Simulation summary

compound  space group  theory  result
Zn2HgS3  Cmc21  r²SCAN+rVV10  net moment 0.00 μB/atom
Ta4ZrH5  Cccm  r²SCAN  highest vibration at Γ, without the longitudinal shift 1495 cm⁻¹; lowest optical vibration 67 cm⁻¹; frequency of H in step with its own copies 1327 cm⁻¹